Simulation summary

Formula, Symmetry, Case, Method, Result
ScMn₂Ga₄, I4/mmm, -, MACE-MPA-0 (machine-learned potential), Hill-averaged shear modulus GH 56.21 GPa; aggregate Young's modulus Y (VRH) 136.6 GPa; second-order elastic constant C11 162.8 GPa; second-order elastic constant C12 77.15 GPa; second-order elastic constant C13 22.94 GPa; second-order elastic constant C33 155.0 GPa
V₂PdAuS₄, P-31m, -, PET-MAD-S 1.6 (machine-learned potential), Hill-averaged shear modulus GH 51.65 GPa; aggregate Young's modulus Y (VRH) 134.9 GPa; highest Γ-point phonon frequency of the simulation cell 500.0 cm^-1; relative energy E_rel (reference: P-3m1 ordering) -2.481 meV per atom; Poisson's ratio (Hill) 0.306; longitudinal sound velocity vl (polycrystalline) 5.231 km/s
Sr₄SbAsBr₂, I-4m2, -, SOGGA, Hill-averaged shear modulus GH 18.94 GPa; aggregate Young's modulus Y (VRH) 46.88 GPa; second-order elastic constant C11 86.06 GPa; second-order elastic constant C12 11.36 GPa; second-order elastic constant C13 10.69 GPa
Li₂InScSSe₃, P1, -, PET-OMat-S (machine-learned potential), Hill-averaged shear modulus GH 9.59 GPa; aggregate Young's modulus Y (VRH) 26.11 GPa; Poisson's ratio (Hill) 0.361; longitudinal sound velocity vl (polycrystalline) 3.532 km/s; isotropic aggregate VS 1.649 km/s; θD from the mean sound velocity 186.5 K
Y₂Ag₅Si₂, P4/mmm, -, SevenNet-l3i5 (machine-learned potential), Hill-averaged shear modulus GH 22.90 GPa; aggregate Young's modulus Y (VRH) 62.91 GPa; second-order elastic constant C11 112.6 GPa; second-order elastic constant C12 83.19 GPa; second-order elastic constant C13 65.12 GPa; second-order elastic constant C33 100.2 GPa
GaAlN2, C2/m, -, DFT-r2SCAN, Hill-averaged shear modulus GH 96.92 GPa; aggregate Young's modulus Y (VRH) 241.3 GPa; Poisson's ratio (Hill) 0.245; longitudinal sound velocity vl (polycrystalline) 8.066 km/s; isotropic aggregate VS 4.689 km/s
hafnium titanate (HfTiO₄), Cmmm, cell parameters taken from HfGeO₄, DFT-r2SCAN, Hill-averaged shear modulus GH 81.53 GPa; aggregate Young's modulus Y (VRH) 223.6 GPa; Poisson's ratio (Hill) 0.371; longitudinal sound velocity vl (polycrystalline) 7.344 km/s; isotropic aggregate VS 3.325 km/s
TiIr2Ni, I-4m2, -, SevenNet-0 (machine-learned potential), Hill-averaged shear modulus GH 49.99 GPa; aggregate Young's modulus Y (VRH) 139.9 GPa; second-order elastic constant C11 275.1 GPa; second-order elastic constant C12 238.8 GPa; second-order elastic constant C13 201.9 GPa; second-order elastic constant C33 261.8 GPa